| Compound | Symmetry | Method | Remark | top zone-centre optical mode [cm⁻¹] |
|---|---|---|---|---|
| Fe2 V1 | I4/mmm, No. 139 | SevenNet-0 (machine-learned potential) | without LO-TO splitting | 249 |